Calculated properties

Compound	Space group	System	Method	Principal ¹³C hyperfine value (smallest in size) [MHz]	Principal ¹³C hyperfine value (middle in size) [MHz]	Principal ¹³C hyperfine value (largest in size) [MHz]	Core-polarization part of the isotropic ¹³C hyperfine coupling [MHz]
4H-SiC	-	W replacing Si, 4H polytype, charge 0, spin 1, on the quasi-cubic site of Si, about C3v symmetry, nucleus: C with 3 Si at 1.86 to 1.87 Å and 1 W at 2.02 Å, 2.02 Å from the atom with the most spin, mean of 3 alike	HSE06	-10.9	-13.0	-13.0	0.85
C	Fd-3m	interstitial C, charge -1, spin 1/2, about C2v symmetry, nucleus: C with 3 C at 1.30 to 1.40 Å, part of the defect, 1.3 Å from the atom with the most spin	HSE06	-27.7	-28.8	-35.6	1.35